Sr-Ag-In compound Sr₂Ag₂In (space group C2/c), (100) surface, d_slab = 5.1 Å by r2SCAN+D4 → average DOS within approximately ±0.2 eV of the Fermi level 0.672 states/eV per atom
Gd2CuO4 (space group I4/mmm) by r2SCAN → average DOS within approximately ±0.2 eV of the Fermi level 0.098 states/eV per atom, DOS spin polarization near EF -4.96 %, maximum site-projected spin moment 6.839 μB
Ir3Zn7 (space group C2/m) by LDA → average DOS within approximately ±0.2 eV of the Fermi level 0.283 states/eV per atom
(110)-oriented Heusler ScPd₂Al surface (space group Fm-3m), d_slab = 6.7 Å by mBEEF → average DOS within approximately ±0.2 eV of the Fermi level 0.652 states/eV per atom
Mg-Zr compound Mg₄Zr₅ (space group I4/mmm), (100) surface, d_slab = 14.1 Å by PBEsol → average DOS within approximately ±0.2 eV of the Fermi level 1.191 states/eV per atom
Rh2Si (space group Pnma), (100) surface, 8.0 Å film by r2SCAN → average DOS within approximately ±0.2 eV of the Fermi level 0.671 states/eV per atom
Ta-Ru-Al compound Ta₃Ru₄Al (space group R-3m), (11-20) surface, d_slab = 8.7 Å by HSE06 → average DOS within approximately ±0.2 eV of the Fermi level 0.351 states/eV per atom
nickel copper fluoride NiCuF₆ (space group R-3) by r2SCAN (remark: doubtful) → average DOS within approximately ±0.2 eV of the Fermi level 0.317 states/eV per atom, DOS spin polarization near EF -100 %, maximum site-projected spin moment 1.053 μB
In6Sn7 (space group R-3m), (0001) surface, 10.1 Å film by TASK → average DOS within approximately ±0.2 eV of the Fermi level 0.459 states/eV per atom
titanium tungsten carbide Ti₂W₂C₃ (space group C2/m), (010) surface, d_slab = 7.6 Å by r2SCAN → average DOS within approximately ±0.2 eV of the Fermi level 0.565 states/eV per atom
Pd-Au-Cu compound Pd₂AuCu₂ (space group C2/m), (001) surface, d_slab = 8.6 Å by r2SCAN → average DOS within approximately ±0.2 eV of the Fermi level 0.384 states/eV per atom
Y-Pd-Sn compound Y₂Pd₄Sn (space group R-3m) by PBEsol → average DOS within approximately ±0.2 eV of the Fermi level 0.446 states/eV per atom, arithmetic mean of the Voigt and Reuss shear moduli 30.08 GPa, E_Hill 82.64 GPa, elastic constant C11 182.8 GPa, elastic constant C12 128.2 GPa, elastic constant C13 80.19 GPa